At the r2SCAN+U level, Cu$_{2}$Ta$_{4}$O$_{11}$ in No. 13 shows a shear modulus of 50 GPa and a Young's modulus of 139 GPa.
According to r2SCAN, Cu$_{3}$Au$_{3}$Nb$_{2}$Te$_{8}$ in No. 160 has a shear modulus of 20 GPa and a Young's modulus of 50 GPa.
According to r2SCAN+U, CuBe4O5 in P42/mmc has a shear modulus of 101 GPa and a Young's modulus of 261 GPa.
According to LDA, Ti$_{8}$NbSi$_{2}$ in No. 55 has a shear modulus of 54 GPa and a Young's modulus of 144 GPa.
At the r2SCAN+rVV10 level, Cs$_{4}$GeSe$_{4}$ in No. 218 shows a shear modulus of 5 GPa and a Young's modulus of 15 GPa.
At the r2SCAN+rVV10 level, BiOCl in R-3m shows a shear modulus of 15.8 GPa and a Young's modulus of 41.2 GPa.
According to r2SCAN, CrRuB$_{8}$ in No. 43 has a shear modulus of 214 GPa and a Young's modulus of 511 GPa.
At the r2SCAN+U level, Cu$_{2}$PtO$_{3}$ in No. 66 shows a shear modulus of 44 GPa and a Young's modulus of 122 GPa.
According to r2SCAN, Li6Zn13O16 in P-43n has a shear modulus of 49 GPa and a Young's modulus of 131 GPa.
According to r2SCAN, rock-salt magnesia has a shear modulus of 135 GPa and a Young's modulus of 319 GPa. Measurements on it find a shear modulus of 130.8 GPa and a Young's modulus of 310 GPa (ceramic, 298 K).
At the r2SCAN+U level, FeCrO$_{3}$ in No. 155 shows a shear modulus of 105 GPa and a Young's modulus of 272 GPa.
At the r2SCAN level, Ru4AlGe3 in P4/mmm shows a shear modulus of 65 GPa and a Young's modulus of 179 GPa.
According to r2SCAN, Li$_{3}$MgB$_{6}$C$_{6}$ in No. 162 has a shear modulus of 88 GPa and a Young's modulus of 220 GPa.
At the r2SCAN level, Ti$_{4}$Os$_{3}$ in No. 139 shows a shear modulus of 125 GPa and a Young's modulus of 317 GPa.
According to r2SCAN, TlSiTe$_{3}$ in No. 148 has a shear modulus of 7 GPa and a Young's modulus of 18 GPa.
At the r2SCAN level, Y$_{2}$BiThO$_{4}$ in No. 123 shows a shear modulus of 45 GPa and a Young's modulus of 116 GPa.
According to r2SCAN, Cu$_{3}$In in No. 194 has a shear modulus of 37 GPa and a Young's modulus of 102 GPa.
At the r2SCAN+U level, NiSn(BO$_{3}$)$_{2}$ in No. 148 shows a shear modulus of 92 GPa and a Young's modulus of 236 GPa.
At the r2SCAN level, W3Mo in Pm-3n shows a shear modulus of 136 GPa and a Young's modulus of 356 GPa.
At the r2SCAN level, CuZnS$_{2}$ in No. 122 shows a shear modulus of 21 GPa and a Young's modulus of 57 GPa.
At the r2SCAN+rVV10 level, HgZnSn$_{2}$P$_{4}$ in No. 121 shows a shear modulus of 38 GPa and a Young's modulus of 96 GPa.
According to r2SCAN, LiGaS$_{2}$ (lithium gallium sulfide) in No. 33 has a shear modulus of 24 GPa and a Young's modulus of 62 GPa.
According to r2SCAN+rVV10, NaAsS$_{2}$ in No. 9 has a shear modulus of 12 GPa and a Young's modulus of 30 GPa.
According to r2SCAN+rVV10, Cs$_{2}$Rb$_{2}$Te$_{3}$S$_{3}$ in No. 1 has a shear modulus of 10 GPa and a Young's modulus of 24 GPa.
According to r2SCAN, ordered Ni$_{3}$Ge$_{0.5}$Si$_{0.5}$ in No. 225 has a shear modulus of 109 GPa and a Young's modulus of 282 GPa.
According to r2SCAN, Li$_{2}$ZrBi$_{2}$ in No. 164 has a shear modulus of 25 GPa and a Young's modulus of 63 GPa.
According to r2SCAN+rVV10, LiHf$_{4}$Te$_{8}$ in No. 12 has a shear modulus of 24 GPa and a Young's modulus of 58 GPa.
According to r2SCAN, Cu$_{4}$Zn in No. 87 has a shear modulus of 51 GPa and a Young's modulus of 137 GPa.
At the r2SCAN+U level, BaCu2GeO4 in I41/acd shows a shear modulus of 18 GPa and a Young's modulus of 49 GPa.
At the r2SCAN+U level, RbNaMo$_{2}$O$_{4}$ in No. 166 shows a shear modulus of 58 GPa and a Young's modulus of 146 GPa.
According to r2SCAN, LiCaBr$_{5}$ in No. 62 has a shear modulus of 5 GPa and a Young's modulus of 13 GPa.
According to r2SCAN, marcasite-type RuAs2 in Pnnm has a shear modulus of 119 GPa and a Young's modulus of 288 GPa.